First-principles data

crystal, symmetry, system, functional, remark, result
first activated complex in the rupture of the In-O bond of the In2O3 model cluster In(OH)F(H2O)-OIn(OH)2(H2O) by the combined action of HF and H3O⁺ in aqueous medium, -, "3 further explicit waters, etchant at 1 mol/L, its parts already together, a path on which the metal first binds the new group; at this point: In-F forms", ωB97M-V/SMD//B3LYP-D4, -, Wiberg index of the scissile In–O bond to the leaving group 0.40; IAO net charge q(In) of the central atom 1.66 e; IAO charge on the leaving O -0.89 e; Wiberg index for the partially formed In-F bond 0.09
melt-quenched amorphous InGaZnO4 (quench rate 3 K/ps), -, "O vacancy holding one H (charge 0; as H on metal; the missing O was bonded to 1 In, 1 Ga and 2 Zn; nearest metals Ga at 1.8 Å, Zn at 2.1 Å, In at 2.4 Å, Zn at 2.5 Å and Ga at 3.5 Å)", HSE06 on r2SCAN geometries, not checked against measurements; a learned potential made the glass; it may ionize in a larger cell; this form is never the stable one in HSE06, "standard deviation of the complete electron paramagnetic resonance line shape from hyperfine coupling to indium, gallium and hydrogen nuclei 68.1 mT; square root of the second central moment of the full EPR spectrum due to In, Ga and H hyperfine interactions without the nucleus contributing most 22.0 mT; spin participation ratio (as a fraction of a cell of about 170 atoms) 0.038"
extra Al atom in borophosphosilicate glass with 3 B and 2 P per 14 Si, -, "charge +1, mean over cells' lowest sites", r2SCAN meta-GGA, this method missed its lab check; the glass is a bond-switching model, separation of the aluminum atom from its closest neighbor 1.70 Å
"O atom transfer from adsorbed MoO2I2 to the Si-terminated (112) surface of tetragonal MoSi2, leaving MoOI2*", -, -, harmonic transition-state theory on RPBE//rev-vdW-DF2, the surface itself rearranges, "log10(k_f/s⁻¹) at 200 °C 10.2; log10(k_f/s⁻¹) at 300 °C 10.7; log10(k_f/s⁻¹) at 400 °C 10.9; common logarithm of the rate constant of the back reaction in s⁻¹ per site, at 300 °C and unit coverages 4.4; log10 of the reaction probability per gas-surface collision at 300 °C 0.0"
ScNi2Ga, Fm-3m, r2SCAN structure, DFT (PBEsol), -, "ρ₀ × λ, isotropic constant electron mean free path 8.69 ×10⁻¹⁶ Ω m²"
ZrHfO4, "Pc, #7", "Al dopant on a Hf site (Al_Hf), polar orthorhombic phase, Hf and Zr in alternate (001) planes, charge +1, spin 1, about C1 symmetry, nucleus: Zr with 7 O at 2.04 to 2.29 Å, 3.8 Å from the atom with the most spin", DD-PBE0 on HSE06 geometries, "a lower, rearranged state exists", quadrupolar coupling constant of ⁹¹Zr -16.6 MHz; net unpaired spin inside the atomic Voronoi polyhedron -0.008 electrons
TaP, I41md, "free-standing 1.71 nm thick (001) film, 12 atomic layers, unlike faces with the top one Ta-terminated", RPBE on rescaled r2SCAN geometries, this method missed its lab check on elements' work functions, work function Φ averaged over both faces 4.59 eV
Si-I, -, "As–B complex (As_Si–B_Si), in its lowest form at each charge", HSE06 hybrid DFT, -, "relaxation volume in charge state 0 -15.6 Å³; slope of the defect formation energy versus biaxial strain in the (001) plane (tensile positive) for charge state 0 120 meV/%; strain derivative of the defect formation energy for uniaxial stress along [110] (tensile strain positive), charge state 0, minimum over defect orientations 53 meV/%; strain sensitivity of the defect formation energy under [110] uniaxial tensile stress, signed maximum over orientations (q = 0) 59 meV/%"